| crystal | case | method | remark | result |
|---|---|---|---|---|
| amorphous SiO2 with 4.1 OH per nm² | reaction O-H* + HfCp(NMe2)3 → O-Hf(C5H5)(NMe2)2* + HNMe2 (HfCp(NMe2)3 = (cyclopentadienyl)tris(dimethylamido)hafnium) at a full inhibitor layer of trimethoxy(propyl)silane (bound by Si(nPr)(OMe)3 + H* → SiC5H13O2* + CH4O; 2.8 per nm²), 1.45 nm² cell | optB88-vdW//r²SCAN+rVV10 | not checked against measurements; one patch of a glass that a learned potential made; the slab has a lower form | reaction energy (from the separated reactants to the separated products) 1.14 eV |
| bare W(110) | reaction C4H7O* → C3H7* + CO* at a full inhibitor layer of butanoic acid (bound by nPrCOOH → C4H7O* + O* + ½ H2; 4.0 per nm²), 1.48 nm² cell | r²SCAN+rVV10 | this method missed its lab check on layers' densities and losses; the products may lie far above their lowest places | reaction energy (to the adsorbed products) 1.71 eV |
| disordered RuO2 layer on Ru(0001), with 3.8 OH per nm² (a model of ruthenium's native oxide) | reaction O-H* + Ru(tmm)(CO)3 → O-Ru(CO)3(tmm·H)* (Ru(tmm)(CO)3 = tricarbonyl(trimethylenemethane)ruthenium) at a full inhibitor layer of aniline (bound by aniline + OH* → C6H6N* + H2O; 3.8 per nm²), less one molecule per cell,, 1.57 nm² cell | optB88-vdW//r²SCAN+rVV10 | not checked against measurements; its electronic state is in doubt; one patch of a glass that a learned potential made; other bonds change too | reaction energy (from the separated reactants to the adsorbed products) -0.56 eV |
| surface reaction CHCHCCHCHC_ads → CCHCHCCHC_ads + H_ads on single-crystal Ru(10-11) | - | r²SCAN+rVV10//rev-vdW-DF2 | not checked against measurements | reaction energy (each species adsorbed separately) -0.61 eV |